DFT results

When CH3NH(a) → CH3(a) + NH(a) on the molybdenum (110) surface is calculated with optB88-vdW//rev-vdW-DF2 (remark: the same calculation in rev-vdW-DF2 missed its lab check), the energy barrier for the surface reaction from the adsorbed initial state is 1.26 eV.